Simulation summary

GaAl2N2As [I-4m2], (100) slab, 8.4 Å thick by LDA -> electronic density of states near the Fermi level (within about 0.2 eV) 0.097 states/eV per atom
TiNbGe2 [Cmmm], (010) surface, 4.7 Å film by RPBE (remark: doubtful: it includes the strain energy of another functional's geometry) -> E_surf 0.83 J/m²